formula & space group & functional & result \\
\hline
CrO$_6$SbSn & P4$_2$nm & HSE06, on the structure from r2SCAN+U & ion-clamped dielectric constant 4.20 \\
ZnAl2O4 spinel & Fd-3m & DFT-r2SCAN & ion-clamped dielectric constant 3.22; lowest Γ-point optical vibrational wavenumber 193 cm^-1; maximum zone-center phonon frequency with LO-TO splitting 830 cm^-1 \\